First-principles data

PBEsol run on AgAuHf, film, in (110) orientation,, thickness ≈ 8 Å finished: average DOS within approximately ±0.2 eV of the Fermi level = 0.601 states/eV per atom